Calculations on Pt9 Sc2 Ta1 (space group P4/mmm, no. 123) with r2SCAN yield a crystal density of 17.85 g/cm3, an energy above the convex hull of competing phases of -7 meV per atom, a cohesive energy per atom of 6.59 eV per atom and a total density of states (TDOS) at E$_F$ of 0.32 per eV per atom.
With r2SCAN, we obtain for Al1 Ga1 Mg1 O4 (space group P4$_1$22, no. 91) a crystal density of 4.56 g/cm3, an energy above the convex hull of competing phases of -17 meV per atom and a cohesive energy per atom of 5.62 eV per atom.